First-principles data

Calculations on a two-dimensional crystal of PbAt2 with r2SCAN+rVV10 yield an E_vac − E_CBM of 3.71 eV.